DFT results

Ra2ScCuO4 in P4/mmm by LDA -> calculated widest gap near the Fermi level 2.152 eV, calculated gap between filled and empty levels 2.152 eV
Ba5Sb4 in P21/c, K substituting for Ba (site 1 of 3), 1 in 20 by GGA-PBEsol -> lattice constant a 9.853 Å, lattice constant b 8.975 Å, lattice constant c 8.945 Å, mean distance from the doped site to its 6 nearest neighbours 3.651 Å, change in volume per atom -0.642 %
Co5Al3 in Cmmm by EAM (force field) -> volume 10.7 Å³ per atom
GdCoBC in Cc by PET-OMat-S (machine-learned potential) -> formation energy -0.37 eV per atom
La2Pt3HfGe4 in C222, substitutional arsenic impurity at the germanium site (site 1 of 3), 1-in-12 replacement by r²SCAN -> lattice constant a 6.125 Å, lattice constant b 6.128 Å, lattice constant c 10.80 Å, mean distance from the doped site to its 4 nearest neighbours 2.515 Å, change in volume per atom 0.169 %
MgLaCu2Si2 in C2/m, neutral lanthanum-site vacancy, 24-atom simulation cell by LDA -> density of states within about 0.4 eV of the Fermi level 0.385 states/eV per atom
CaYRhPd in F-43m, neutral calcium-site vacancy, 32-atom supercell, elemental reference states by vdW-DF2 (remark: doubtful: it includes the strain energy of another functional's geometry) -> formation energy 1.76 eV
RbNa2SbO4 in I-42m by GGA-PBEsol (remark: doubtful) -> hole mass (harmonic mean over directions) 3.239 m_e
NbPd5Al in P4/mmm, neutral native aluminum interstitial, 28-atom simulation cell by HSE06 -> density of states within about 0.4 eV of the Fermi level 0.449 states/eV per atom
γ-Nb4N3, substitutional zinc impurity at the niobium site (5-fold site), 1-in-20 replacement by r²SCAN -> substitution energy 2.10 eV
LiZnCl3 in C2/m, atomically thin sheet, 1-layer slab by vdW-DF-cx -> ionization potential 7.94 eV
In2Se, (001) slab, thickness of about 9 Å, with substitution of the outermost In by Ag by GGA-PBEsol -> work function 4.77 eV
TiFe4In in F-43m, neutral iron-on-titanium antisite defect, 24-atom supercell, elemental reference states by r²SCAN (remark: doubtful) -> formation energy 1.53 eV
In3GaAl2P6 in Pm, neutral Ga-on-In antisite (site 2 of 3), 24-atom cell by HSE06 -> calculated widest gap near the Fermi level 2.272 eV, calculated gap between filled and empty levels 2.272 eV
TaPt in P4/nmm, neutral tantalum-on-platinum antisite defect, 32-atom simulation cell by HSE12 -> density of states within about 0.4 eV of the Fermi level 0.401 states/eV per atom
B7P2As3Sb2 in R3m, substitutional nickel impurity at the boron site (next to 1 As and 3 P), 1-in-28 replacement by LDA -> calculated gap between filled and empty levels 0.000 eV